First-principles data

When a neutral S-on-Pt antisite defect (next to 2 S and 4 Se) in TiPt3SSe7 (#6) (supercell size: 24 atoms, reference: pure elements) is calculated with SevenNet-l3i5 (machine-learned potential) (remark: doubtful: it includes the strain energy of another functional's geometry), the ΔEf is 2.18 eV.

When a neutral vacancy on the Sn sublattice (9-fold site) in ferroelectric SnPS3 (supercell size: 40 atoms, reference: pure elements) is calculated with DFT-r2SCAN, the ΔEf is 2.40 eV.

When a neutral F interstitial in Sc4InN5 (R-3m) (30-atom cell, from the pure elements) is calculated with SevenNet-l3i5 (machine-learned potential), the ΔEf is -0.31 eV.

We ran DFT-PBE on a neutral Ge-on-Zr antisite defect in scheelite ZrGeO4 (supercell size: 24 atoms, reference: pure elements) (remark: doubtful: it includes the strain energy of another functional's geometry) and found that its ΔEf is 7.65 eV.

We ran MACE-MPA-0 (machine-learned potential) on a neutral Cu-on-Pt antisite in PtCuAl3 (P3m1) (30-atom cell, from the pure elements) and found that its ΔEf is 2.14 eV.

When a neutral N interstitial in Au-Ag compound AuAg (#166) (supercell size: 32 atoms, chemical potential limit: Ag-rich) is calculated with DFT-PBE (remark: doubtful), the ΔEf is 3.88 eV.

When a neutral Zn-on-Sn antisite defect in zinc tin nitride (ZnSnN2) (#160) (supercell size: 28 atoms, reference: pure elements) is calculated with DFT-PBE, the ΔEf is 0.89 eV.

We ran SevenNet-l3i5 (machine-learned potential) on a neutral Sn-on-Nb antisite defect in A15 Nb3Sn (#223) (supercell size: 32 atoms, chemical potential limit: Nb-rich) and found that its ΔEf is 1.69 eV.

We ran DFT-PBE on a neutral Hf vacancy in HfZr2TiN2 (Amm2) (24-atom cell, from the pure elements) and found that its ΔEf is 3.31 eV.

We ran optB88-vdW on a neutral As-on-Al antisite defect (next to 3 As and 1 P) in GaAl2As2P (#156) (supercell size: 24 atoms, reference: pure elements) (remark: doubtful: it includes the strain energy of another functional's geometry) and found that its ΔEf is 2.81 eV.

When a neutral V vacancy in VNbC2 (P-6m2) (36-atom cell, from the pure elements) is calculated with PET-OMat-S (machine-learned potential), the ΔEf is 5.68 eV.

When a neutral Si-on-Ge antisite defect in GeSi4C (#44) (supercell size: 30 atoms, reference: pure elements) is calculated with PET-MAD-S 1.6 (machine-learned potential), the ΔEf is -0.40 eV.